## hexagonal lanthanum oxide, native O interstitial (Oᵢ), charge -1, spin 1/2, about C2h symmetry, nucleus: La with 8 O at 2.35 to 2.85 Å, 2.65 Å from the atom with the most spin, mean of 4 alike
DD-PBE0 on HSE06 geometries results
remark: this charge is never the stable one; the isotropic part lacks core polarization
isotropic ¹³⁹La hyperfine coupling a: -13.4 MHz
axial ¹³⁹La hyperfine coupling b (A∥ = a + 2b): 1.73 MHz